First-principles data

NbAl3 (I4/mmm) (D022 structure, [111] tensile loading, all other stress components relaxed to zero) was studied in r2SCAN meta-GGA (remark: past the first instability in r2SCAN), where its lowest phonon frequency at 15% tensile strain (small-supercell wavevectors, translational modes excluded, negative if imaginary) equals -1.14 THz. Within r2SCAN meta-GGA, WC (P-6m2) (WC-type phase, stretched in the [2-1-13] direction under uniaxial stress conditions) (remark: past the first instability in r2SCAN) is found to have a lowest phonon frequency at 15% tensile strain (small-supercell wavevectors, translational modes excluded, negative if imaginary) of -2.16 THz. AuSn (P63/mmc) (NiAs structure, sheared on the (10-10) plane in the [-12-10] direction, all other stresses zero) was studied in r2SCAN meta-GGA, where its min. phonon freq. (21% shear strain, small-supercell q-points, excl. Γ acoustic modes, imaginary if < 0) equals 0.82 THz and its min. phonon freq. (28% shear strain, small-supercell q-points, excl. Γ acoustic modes, imaginary if < 0) equals 0.38 THz. Within r2SCAN meta-GGA, PtAl2 (Fm-3m) (fluorite-type structure, under a constant hydrostatic pressure of 8 GPa, in shear on (001) along [110], other stresses relaxed, stress and strain counted from the hydrostatic state) (remark: past the first instability in r2SCAN) is found to have a min. phonon freq. (10.5% shear strain, small-supercell q-points, excl. Γ acoustic modes, imaginary if < 0) of -1.10 THz, a min. phonon freq. (14% shear strain, small-supercell q-points, excl. Γ acoustic modes, imaginary if < 0) of -1.77 THz, a min. phonon freq. (21% shear strain, small-supercell q-points, excl. Γ acoustic modes, imaginary if < 0) of -2.46 THz and a min. phonon freq. (30.5% shear strain, small-supercell q-points, excl. Γ acoustic modes, imaginary if < 0) of -2.85 THz. TiAl (P4/mmm) (L10 structure, in tension along [100], other stresses relaxed) was studied in r2SCAN meta-GGA (remark: run without spin, though a magnetic state lies lower at the highest stress), where its lowest phonon frequency at 10% tensile strain (small-supercell wavevectors, translational modes excluded, negative if imaginary) equals 3.11 THz and its lowest phonon frequency at 12.5% tensile strain (small-supercell wavevectors, translational modes excluded, negative if imaginary) equals 2.55 THz. P (Cmce) (black phosphorus structure, a < c < b, uniaxial tension along [100], other stresses relaxed) was studied in r2SCAN+rVV10, where its lowest phonon frequency at 15% tensile strain (small-supercell wavevectors, translational modes excluded, negative if imaginary) equals 1.59 THz and its lowest phonon frequency at 20% tensile strain (small-supercell wavevectors, translational modes excluded, negative if imaginary) equals 1.70 THz. Within r2SCAN meta-GGA, LiF (Fm-3m) (in tension along [110], other stresses relaxed) is found to have a lowest phonon frequency at 10% tensile strain (small-supercell wavevectors, translational modes excluded, negative if imaginary) of 4.44 THz and a lowest phonon frequency at 12.5% tensile strain (small-supercell wavevectors, translational modes excluded, negative if imaginary) of 0.58 THz. Hf (P63/mmc) (sheared along [2-1-10] on (0001), cell otherwise free to relax) was studied in r2SCAN meta-GGA, where its min. phonon freq. (17.5% shear strain, small-supercell q-points, excl. Γ acoustic modes, imaginary if < 0) equals 0.91 THz.